Calculated properties

SnAuAg4 [C2] / r2SCAN meta-GGA / d_min(Ag–first shell): 2.903 Å / d_max from Ag to its first coordination shell: 3.042 Å
wurtz-kesterite ZnAg2SiS4 / HSE06 hybrid DFT / d_min(Ag–first shell): 2.535 Å / d_max from Ag to its first coordination shell: 2.634 Å
AuAgS2 [C2/m] / r²SCAN+D3(BJ) / d_min(Ag–first shell): 2.444 Å / d_max from Ag to its first coordination shell: 2.444 Å